Ca2W3O8(22-3) surface (Cm, monoclinic), terminated by W2O4 (out of Ca2W3O8), with Ca2W3O8 beneath, from the bulk band edges by HSE06 hybrid DFT -> electron affinity 3.4 eV
Zn2FeAl3O8(01-15) surface (R-3m, rhombohedral), terminated by half a plane of Al, with 2 O beneath by r2SCAN+U -> outer atoms move out from slab middle (Al) -0.56 Å
antiperovskite Ca3BiN (Pm-3m), Ca vacancy, in the growth that favours it most by r2SCAN with HSE06 band edges -> formation energy with Fermi level at valence band top (charge 0) 2.33 eV, formation energy with Fermi level at valence band top (charge -1) 2.33 eV, formation energy with Fermi level at valence band top (charge -2) 2.36 eV
BaCaAu2In2(10-10) surface (P-3m1, trigonal), terminated by half a plane of BaCa, with AuIn beneath by r2SCAN meta-GGA -> mean surface energy 0.87 J/m², mean tensile surface stress averaged over directions 0.3 N/m
Ba2MgAs2(130) surface (Cmc21, orthorhombic), Ba-terminated, with Mg beneath by r2SCAN+rVV10 -> surface energy 0.7 J/m²
Ca10Pt7Si3 (P63/mcm), (0001) surface, ending in half a plane of Ca over 3 Pt by r2SCAN meta-GGA -> outer atoms move out from slab middle (Ca) 0.14 Å
o-hafnium dioxide (Pca21, orthorhombic), fluorine at an interstitial site (F_i) by r2SCAN with HSE06 band edges -> transition level above valence band (+1/-1) 1.58 eV, transition level below conduction band (+1/-1) 4.51 eV
Cd0.257Zn0.743Se (F-43m), random alloy by r2SCAN+rVV10 -> energy of formation -0.8 eV per atom
Li2CdSiS4 (Pmn21, orthorhombic), indium substitutional on cadmium (In_Cd) by r2SCAN with HSE06 band edges -> zero phonon line (hole capture at charge 0) 2.84 eV, relaxation energy (hole capture at charge 0) 0.84 eV, mean phonon energy (hole capture at charge 0) 35 meV, lower bound on the Huang Rhys factor (hole capture at charge 0) 24.2, classical barrier to nonradiative capture (hole capture at charge 0) 1.18 eV, emission peak if radiative (hole capture at charge 0) 1.99 eV
FeB-type hafnium monosilicide, neutral hafnium-site vacancy (V_Hf), Hf-rich by r2SCAN meta-GGA -> defect formation energy 3.6 eV
BaNb2O4 (Pbcm, orthorhombic), self-trapped hole by r2SCAN meta-GGA (remark: no self-trapped carrier was found) -> trapping energy 0.00 eV
corundum (aluminium oxide), gallium–calcium defect pair (Ga_Al–Ca_Al) by HSE06 hybrid DFT (remark: some electrons of Ca_Al–Ga_Al(-3) may be the host's own) -> transition level above valence band (-1/-3) 7.79 eV, transition level below conduction band (-1/-3) 0.32 eV
Ag2GaAlO4 (P-3m1), (11-20) surface, ending in Ag2GaAlO4 over Ag2GaAlO4, from the bulk band edges by r2SCAN meta-GGA -> ionization potential 5.5 eV
Ge0.375Sn0.625S (Pnma), random alloy by r2SCAN+rVV10 -> energy of formation -0.4 eV per atom
GdTi0.5Al0.5O3 (Pnma, orthorhombic), random alloy by r2SCAN+U -> mixing energy 18.9 meV/atom, interaction parameter 0.378 eV per shared site, net spin moment 1.30 μB/atom, density 7.21 g/cm³, volume above Vegard's law 0.7 %
Sr2GaNbO6(001) surface (I4/m, tetragonal), GaNbO4-terminated, with Sr2O2 beneath, from the bulk band edges by HSE06 hybrid DFT -> ionization potential 7.1 eV
Cu2MgSiSe3S (Cm, monoclinic), zinc substitutional on copper (Zn_Cu), in the growth that favours it most by r2SCAN with HSE06 band edges (remark: further charges may be stable) -> formation energy with Fermi level in mid gap 0.85 eV
Sr13Rh2 (P-1), (132) surface, ending in Sr (out of Sr9Rh2) over 2 Sr, Sr8Rh2 (out of Sr9Rh2) and 2 Sr by r2SCAN meta-GGA -> tensile surface stress averaged over directions 0.2 N/m
CrNbS5(101) surface (P21/m, monoclinic), S-terminated, with S, S and S beneath by r2SCAN+rVV10 -> moment within spheres of topmost atoms (Cr) 2.59 μB
SrLa3Cr4O12(001) surface (Cm, monoclinic), SrLaO2-terminated, with O, Cr2O2 and O beneath by r2SCAN meta-GGA -> work function 2.4 eV
ZnSn0.625Ge0.375P2 (I-42d), random alloy by HSE06 hybrid DFT -> calculated band gap 1.8 eV
Nd3Au3Bi4(110) surface (I-43d, cubic), terminated by 2 Bi, with NdAu beneath by r2SCAN+rVV10 -> work function 4.5 eV
Hf0.625Cr0.375O2 (P21/c, monoclinic), random alloy by r2SCAN meta-GGA -> mean sizes of spin moments in atomic spheres (Cr) 1.71 μB
CuCoF4(110) surface (Cmmm, orthorhombic), F-terminated, with Cu beneath, from the bulk band edges by r2SCAN+U -> ionization potential 7.0 eV